Simulation summary

formula & system & functional & remark & ¹⁷O quadrupolar coupling constant C_Q [MHz] \\
\hline
low-density a-InGaZnO₄ model with ρ = 5.24 g·cm⁻³ & O atom (bonded to 2 In and 1 Ga at 1.85 to 2.14 Å), pristine, quenched model 4 & LAK on r2SCAN geometries & such values missed their lab check; a learned potential made the glass; the sign means little, as η is near 1 & -3.01 \\